According to RPBE ΔSCF on r2SCAN+rVV10 geometries, a C atom (bonded to 3 H and N; one of 9 alike) of intact adsorbed Ta(NMe2)5 on clean Rh(111) (adsorbed at a surface density of 1.01 × 10¹⁴ per cm²) (remark: its lab check passed, but had no case like this; at best metastable, as a reacted form is lower; the hole is probably overscreened in this small cell; a charge-transfer final state, so the main line may lie higher) has a C 1s core-level binding energy relative to E_F (calibrated against one experimental peak) of 285.65 eV.
According to r2SCAN ΔSCF on r2SCAN+rVV10 geometries, a C atom (bonded to H, 2 C and Ni; one of 8 alike) of intact adsorbed NiCp2 on clean NiSi(010) (Pnma setting, b the shortest axis) (adsorbed at a surface density of 0.89 × 10¹⁴ per cm²) (remark: its lab check passed, but had no case like this; the thin slab distorts; the surface is metastable, as it has a lower form; partly dissociated, with a bond stretched by over 18%; the hole is probably overscreened in this small cell; a charge-transfer final state, so the main line may lie higher) has a C 1s core-level binding energy relative to E_F (calibrated against one experimental peak) of 284.65 eV.